Calculations on a (010)-oriented RuSb surface in Pnma (7.6-Å-thick slab) with hybrid DFT (HSE06) yield a calculated energy gap of 0.00 eV. In the lab, bulk RuSb (Pnma) shows a band gap of 0 eV (a metal, no gap).
Calculations on a (100)-oriented V$_6$Mo surface in C2/m (13.3-Å-thick slab) with hybrid DFT (HSE06) yield a calculated energy gap of 0.00 eV.
Calculations on the (10-10) surface of MgZrSb2 in P-3m1 (3.5 Å film) with r2SCAN+SOC yield a calculated energy gap of 0.00 eV.
With HSE12s, we obtain for a film, in (001) orientation, of Ta$_2$W$_3$ (t$_{film}$ ≈ 8 Å, surface ∥ parent {100}_cubic, outermost W → Nb) a calculated energy gap of 0.00 eV.
With hybrid DFT (HSE06), we obtain for SnPb3Se4 in Cm a calculated energy gap of 0.16 eV.
With hybrid DFT (HSE06), we obtain for the (11-20) surface of AlGeO3 in P-31m (7.3 Å film) a calculated energy gap of 4.06 eV.
Calculations on a (11$\bar{2}$0)-oriented LaInAl surface in P$\bar{6}$m2 (7.1-Å-thick slab) with AM05 yield a calculated energy gap of 0.00 eV.
Calculations on a (11$\bar{2}$0)-oriented Rb$_2$LiRhH$_6$ surface in P$\bar{3}$m1 (8.9-Å-thick slab) with HISS yield a calculated energy gap of 3.95 eV.
Calculations on a (110)-oriented YScInAl surface in F$\bar{4}$3m (10.0-Å-thick slab) with hybrid DFT (HSE06) yield a calculated energy gap of 0.00 eV.
With N12-SX, we obtain for CsRbGeCl$_3$Br in Amm2 a calculated energy gap of 2.42 eV.
With EV93, we obtain for Zn$_5$In$_2$Se$_8$ in I$\bar{4}$m2 a calculated energy gap of 1.52 eV.
Calculations on Mg$_3$ZnS$_2$Se$_2$ in Pm with evGW@r2SCAN yield a calculated energy gap of 4.56 eV.